First-principles data

When Ta2Tc [#139] is calculated with r2SCAN meta-GGA, the absorptive part ε2 of the interband dielectric function averaged from 800 to 2500 nm is 24.
When AlGe2Sr2 [#12] is calculated with r2SCAN meta-GGA, the absorptive part ε2 of the interband dielectric function averaged from 800 to 2500 nm is 16.
When Bi2Ni3Se2 [#166] is calculated with r2SCAN meta-GGA, the absorptive part ε2 of the interband dielectric function averaged from 800 to 2500 nm is 25.
We ran r2SCAN meta-GGA on GaPt2Zr [#194] and found that its absorptive part ε2 of the interband dielectric function averaged from 800 to 2500 nm is 15.